First-principles data

Task: estimate the RPBE result for an isolated Mo adatom on C11b-phase MoSi2(001) with Si surface termination (unreconstructed surface, lowest-energy termination) (remark: not checked against measurements; its lowest form is Mo on Si's site plus Si adatom; this ideal face wouldn't be stable in equilibrium; may not be converged with the cell's size).
Answer: effective formation energy (against the bulk, stoichiometric crystal at 300 °C) 2.00 eV

Task: estimate the HSE06+D3(BJ) + transition-state theory with a kT/h prefactor result for a regular Al–O bond near the a-Al2O3/SnO(001) interface (0.4 Å into the amorphous Al2O3 from interface 1, total charge 0, reaction: Al-O + H2O → Al-OH + H-O) (remark: one path at one site in one model; may include a change elsewhere in the stack; not checked against measurements).
Answer: log10 of the zero-point-corrected forward rate per second (at 125 °C) 10.2, log10 of the zero-point-corrected forward rate per second (at 400 °C) 11.6, log10 of the zero-point-corrected reverse rate per second (at 125 °C) -4.7 and log10 of the zero-point-corrected reverse rate per second (at 400 °C) 2.7

Q: What does r2SCAN+rVV10//rev-vdW-DF2 give for the Al(CH3)3 adsorbate on the Al3Sc(111) slab with mixed Al–Sc termination and a pre-existing adlayer of 8.6 CH3 units per nm² (simulation cell of 1.16 nm² in the surface plane) (remark: the same calculation in rev-vdW-DF2 missed its lab check on clean surfaces; it binds differently on the clean surface)?
A: The change in adsorption energy from the clean surface (positive if weaker) is 0.51 eV.

Q: What does HSE06 on r2SCAN geometries give for an In atom (bonded to 6 O at 2.08 to 2.60 Å) in amorphous oxide with a metal composition of In:Ga:Zn = 10:1:1 (sample 6, generated by quenching, no defect introduced) (remark: such values missed their lab check, which had only other elements; a learned potential made the glass; the sign means little, as η is near 1)?
A: The quadrupole coupling C_Q of ¹¹⁵In is -213 MHz.

Q: What does HSE06//r2SCAN+rVV10 give for the removal of one surface atom as SiF3(g) on Si(111), with one F on each top Si atom, after adsorbing 5.2 F per nm² (1.15 nm² cell) (remark: not checked against measurements; a rebuilt layer, which a real surface needn't reach; an upper bound)?
A: The removal energy (at the easiest site found, with any ligands taken from the surface) is 2.93 eV.

Task: estimate the PBEsol result for S diffusion along the coincidence interface of Cu(001) with TiN(001) (matched at 13:9 surface cells, rotated by 33.7°, TiN strained by 1.5% and 1.5%) (remark: the same calculation in r2SCAN missed its lab check; an idealized interface).
Answer: activation energy including any defect formation (along [110]) 1.17 eV, activation energy including any defect formation (along [-110]) 1.17 eV, activation energy in the easiest direction minus the bulk's -0.44 eV and activation energy in the easiest direction minus the bulk's, plus the segregation energy -1.77 eV

Task: estimate the r2SCAN result for V solute at the Σ3 (112)[1-10] STGB in fcc Cu (Cu substitutional site, 2.0 Å off the boundary plane, 1 solute/0.63 nm²) (remark: this method missed its lab check).
Answer: segregation energy from a substitutional site in bulk Cu (negative if bound) 0.08 eV

Q: What does r2SCAN molecular dynamics give for one impact of a neutral 25 eV Ar atom on hydroxylated monoclinic HfO2(001), with 7.6 bridging OH per nm², after adding 7.6 HF per nm² (incident along the normal, aimed at a point 0.1 Å from the highest Hf atom, on a line that passes 0.70 Å from F at the top and 1.99 Å from H at the top, slab at 0 K, depths below the host's highest atom, negative above it) (remark: the total energy wasn't well conserved; one trajectory, not a mean)?
A: The kinetic energy of the slab (at 78.7 fs) is 10.30 eV, the kinetic energy of the slab (at 96.8 fs) is 10.62 eV, the kinetic energy of the slab (at 113.6 fs) is 9.51 eV, the kinetic energy of the slab (at 145.9 fs) is 9.44 eV, the kinetic energy of the slab (at 162.1 fs) is 9.30 eV and the kinetic energy of the slab (at 202.7 fs) is 7.04 eV.

Q: What does LAK on r2SCAN geometries give for an O atom (bonded to 2 Ga and 1 Zn; 2.77 Å from the defect) at an O vacancy holding one H (charge +1; as H on metal; the missing O was bonded to 2 Ga and 2 Zn; nearest metals Zn at 1.8 Å, Ga at 1.9 Å, Ga at 2.4 Å, Zn at 2.4 Å and Ga at 3.5 Å) in amorphous In-Ga-Zn oxide (In:Ga:Zn = 1:3:6) (remark: such values missed their lab check; a learned potential made the glass)?
A: The quadrupole coupling C_Q of ¹⁷O is 3.50 MHz.

Q: What does HSE06 give for cation-codoped polar orthorhombic ZrO2 containing Y (6.25% of cation sites) and Mo (3.12% of cation sites) (stress-free, Zr29Y2MoO64 SQS supercell, one configuration) (remark: not checked against measurements)?
A: The lattice constant a is 5.303 Å, the lattice constant b is 5.075 Å and the lattice constant c is 5.100 Å.

Q: What does r2SCAN ΔSCF on r2SCAN+rVV10 geometries give for a C atom (in C3MnO3; bonded to O and Mn; one of 3 alike) of the adsorbed product of the step O-H* + Mn(MeCp)(CO)3 → O-Mn(CO)3* + MeCpH on α-cristobalite SiO2(101) with 4.9 Q³ silanols/nm² (θ = 0.61 nm⁻²) (remark: its lab check passed, but had no case like this; the product may have lower forms; less sure, as electrons probably drifted into a level that the hole pulls down)?
A: The core-level C 1s binding energy (from the vacuum level of the adsorbate-free surface, calibrated to one measured line) is 292.80 eV.

Q: What does HSE06 give for interstitial Co in α-Al2O3 in R-3c (charge +2, spin 3/2, about Ci symmetry, nucleus: Al with 6 O at 1.83 to 2.01 Å, 3.69 Å from the atom with the most spin, mean of 2 alike) (remark: the isotropic part lacks core polarization)?
A: The principal ²⁷Al hyperfine value (smallest in size) is 0.67 MHz, the principal ²⁷Al hyperfine value (middle in size) is 0.78 MHz and the principal ²⁷Al hyperfine value (largest in size) is 2.15 MHz.